According to PBE, an elemental silicon-I(001) slab (film thickness: 8.2 Å, termination: H) (remark: doubtful: it includes the strain energy of another functional's geometry) has a surface energy referenced to the bulk and molecular H2 of 0.455 J/m². At the PET-OMat-S+D3(BJ) (machine-learned potential) level, a 4H-carborundum(10-10) slab (film thickness: 5.4 Å, termination: H) shows a surface energy referenced to the bulk and molecular H2 of 0.144 J/m². According to SevenNet-0 (machine-learned potential), an ordered Si0.5Ge0.5(10-10) slab (P63mc) (film thickness: 10.2 Å, termination: H) has a surface energy referenced to the bulk and molecular H2 of 0.045 J/m². According to PBEsol, a diamond-cubic germanium(111) slab (film thickness: 9.8 Å, termination: H) has a surface energy referenced to the bulk and molecular H2 of 0.287 J/m².